Simulation summary

- a free-standing (100) film of 6 cation layers cut from α-PbO2-type (Pbcn) TiO2, indexed on a 4.5 × 5.5 × 4.9 Å cell, with 1 HF taken up on each face per 27 Å² cell: LDA on r2SCAN+rVV10 geometries (remark: not checked against measurements; these methods wrongly put other TiO2 phases below rutile) 0 K formation energy E_f relative to bulk rutile (P42/mnm) and HF(g) 43.3 meV per cation, bulk transformation energy from rutile (P42/mnm) to the polymorph from which the slab was cut -28.2 meV per cation